Calculated properties

With DD-RSH-CAM, we obtain for a phosphorus atom occupying an oxygen lattice site in baddeleyite-type hafnia (Wyckoff position 4e, coordinated by 3 Hf and 1 O at an average distance of 2.19 Å) (remark: this method missed its lab check) a (-/3-) CTL above the VBM of 6.50 eV and a (-/3-) CTL below the CBM of 0.34 eV.
Calculations on the band of the antisymmetric N-H stretch of weakly hydrogen-bonded NH2 bonded to Hf and Si (one mode per cell) at the reacting site before the step N-Hf(NH2)(NMe2)2* + NH3 → N-Hf(NH2)2(NMe2)* + HNMe2 (earlier: Hf(NMe2)4 binds at N-H and loses NMe2 as HNMe2, then NH3 replaces the grafted group's NMe2 with NH2, releasing HNMe2) on β-Si3N4(0001) (NH2: 6.0 nm⁻², NH: 6.0 nm⁻²) (1.5 nm² surface cell) with rev-vdW-DF2 (remark: not checked against measurements) yield an infrared band strength per cell for out-of-plane polarisation of 0.4 km/mol.
With optB88-vdW//rev-vdW-DF2, we obtain for the reaction HCOOH* → COOH* + H* on Rh(111) precovered with 1.9 (EtCp) per nm² (1.57 nm² cell) (remark: the same calculation in rev-vdW-DF2 missed its lab check on clean surfaces' barriers) an E_TS − E_IS, with the adsorbed reactant as initial state of 0.48 eV and a reverse barrier referenced to the products adsorbed separately of 1.09 eV.
Calculations on the band of the bend of OH bonded to Si (mixed with the Si-O stretch of OH bonded to Si; motion of the slab's own bonds; the higher in wavenumber of 2 such; 2 modes per cell) at the reacting site before the step O-SiMe3* + MoO2Cl2 → O-MoO2Cl* + SiMe3Cl (earlier: SiMe3(NMe2) binds at O-H and loses NMe2 as HNMe2) on α-cristobalite SiO2(101) with a single-silanol density of 4.9 nm⁻² (1.6 nm² surface cell) with rev-vdW-DF2 (remark: such values missed their lab check in r2SCAN+rVV10) yield a harmonic vibrational frequency (intensity-weighted average) of 965 1/cm.
Calculations on interstitial C paired with Ni substituting for Mo in molybdenum (space group No. 229) (108-site supercell, pair separation 1.83 Å, 4 common host neighbors, C coordinated by 5 Mo) with PBEsol on rescaled r2SCAN geometries (remark: not checked against measurements; the interaction reaches far, so further shells and periodic images may matter) yield a binding energy of the complex (positive if association is favoured) of 1.162 eV.
With HSE, we obtain for a vacancy on the oxygen sublattice neighboring a carbon atom occupying an oxygen lattice site in beta-gallium(III) oxide (charge -1, spin 1/2, on the O site with 3 Ga at a mean 1.91 Å and the O site with 4 Ga at a mean 2.01 Å, about Cs symmetry, nucleus: Ga with 3 O at 1.86 to 1.89 Å, with the most spin) (remark: this charge is never the stable one) an e²qQ/h for ⁶⁹Ga of -7.94 MHz, an asymmetry parameter of the electric-field-gradient (EFG) tensor of 0.80, a N↑ − N↓ in the atom's Voronoi cell of 0.531 electrons, a s-orbital spin population in the atom's PAW sphere of 0.164 electrons, a p contribution to the site's PAW-sphere spin magnetisation of 0.137 electrons and a d-orbital spin population in the atom's PAW sphere of 0.004 electrons.
Calculations on the gas-phase dissociative ionization e⁻ + MoCl(NCMe)2 → MoCl(NCMe)⁺ + MeCN + 2 e⁻ (NCMe: acetonitrile) with PBE0-D3(BJ)//ωB97X-D3(BJ) (remark: not checked against measurements) yield a thermochemical threshold at 0 K of 8.79 eV.